| Formula | Space group | Case | measured | Functional | Remark | Result |
|---|---|---|---|---|---|---|
| La₂LuScO₆ | P3m1, No. 156 | - | - | SevenNet-0 (machine-learned potential) | doubtful: the cell and its end members may not have kept one structure | energy of mixing from LaLuO3 and LaScO3 in the P3m1 structure 4.520 meV/atom |
| HfZr₂N₃ | P-3m1, No. 164 | (10-10) surface plane, film thickness 5.6 Å | - | optB88-vdW | - | work function 4.01 eV |
| ZrTiS₂Se₂ | Pm, No. 6 | - | - | PET-OMat-S (machine-learned potential) | doubtful: it includes the strain energy of another functional's geometry | formation energy -1.28 eV/atom |
| LaYO₂I₂ | Imma, No. 74 | - | - | DFT (LDA) | doubtful | hole mass (harmonic mean over directions) 0.585 m_e |
| Pt3TeSe5 | P3m1 | - | - | DFT (LDA) | doubtful: the average over energy may be far from the value at the Fermi level itself, and can even change the other way | density of states within about 0.4 eV of the Fermi level 0.287 states/eV per atom |
| AlInGa₁₀Te₁₀Se₂ | - | nanosheet | - | DFT-HSE06 | doubtful: it includes the strain energy of another functional's geometry | energy of mixing from InGa5Te5Se and AlGa5Te5Se as such sheets 0.245 meV/atom |
| zircon (ZrSiO₄) | - | - | formation enthalpy = -2031.2 kJ/mol (α, 298 K) | DFT (LDA) | - | formation energy -3.58 eV/atom |
| zinc-blende GaP | F-43m | (110) surface, 11.7 Å film | bulk GaP (F-43m): smallest direct gap = 2.8 eV | PBE+D3 | - | computed smallest direct gap 1.848 eV |
| BaSr2TiMoO8 | R3m | - | - | PET-MAD-S 1.6 (machine-learned potential) | - | volume 15.7 Å³/atom |
| In₃Ga₂P₄As | Imm2, No. 44 | - | - | DFT (LDA) | - | mean electron effective mass 0.05 m_e |
| Ga₃Al₃P₅As | Pmm2, No. 25 | Sn replacing P (site 1 of 3), site fraction 1/10 | - | LAK | doubtful | net spin moment of the cell 0.333 μB; largest spin moment on one atom 0.110 μB |
| Cs₄AgAu₃O₄ | Fmm2, No. 42 | - | - | DFT-PBEsol | - | bulk modulus 26 GPa |
| Al₃P₂As | P3m1, No. 156 | (11-20) surface plane, film thickness 9.8 Å | - | DFT-PBEsol | - | mean distance to the nearest neighbour 2.362 Å; distance between the film's outermost nuclei 8.515 Å; shortest distance between two atoms 2.320 Å |
| Ba₂GaTaO₆ | P4/mmm, No. 123 | neutral H interstitial, relative to the pure elements, supercell of 30 atoms | - | DFT-r2SCAN | - | formation energy 1.23 eV |
| wurtzite CdTe | P6₃mc, No. 186 | (10-10) surface plane, film thickness 4.0 Å | CdTe (F-43m): ionisation energy = 5.7 eV | DFT-PBE | - | ionization energy 5.38 eV |
| wurtzite AlP | - | - | AlP (F-43m): band gap = 2.45 eV (300 K) | DFT (LDA) | - | computed band gap 1.81 eV |
| spinel CdIn₂O₄ | Fd-3m, No. 227 | - | - | DFT-PBE | - | formation energy -1.42 eV/atom |
| YAl5N6 | P2/m | - | - | DFT-PBE | - | formation energy -1.14 eV/atom |
| K₂SbNbO₆ | Pmm2, No. 25 | neutral vacancy on the K sublattice, calculated in a cell of 40 atoms | - | DFT-r2SCAN | - | mean outward shift of the defect site's first shell of neighbours 0.034 Å; largest shift of a host atom 0.054 Å |
| Mo₃Se₂STe₃ | - | nanosheet | - | DFT-PBEsol | doubtful | mean electron effective mass 0.65 m_e |
| rock-salt VC | Fm-3m, No. 225 | (001) surface plane, film thickness 4.2 Å | VC (Fm-3m): mean surface energy = 1.35 J/m² | DFT-PBE | - | surface energy 1.39 J/m2 |
| CoCu | Pmmn, No. 59 | - | - | PET-OMat-S (machine-learned potential) | - | shear modulus (Hill average) 67.75 GPa; Young's modulus (Hill average) 178.9 GPa; Poisson's ratio (Hill average) 0.320; longitudinal speed of sound in a polycrystal 5.345 km/s; transverse speed of sound in a polycrystal 2.748 km/s; elastic Debye temperature 407.9 K |
| Bi₂Sb₂Se₃Te₃ | Cm, No. 8 | - | - | RPBE+D3 | doubtful: it includes the strain energy of another functional's geometry | formation energy -0.23 eV/atom |
| Hf2GeSi3 | C2 | (100) surface, 4.4 Å film | - | DFT-PBE | - | density of states within about 0.2 eV of the Fermi level 0.571 states/eV per atom |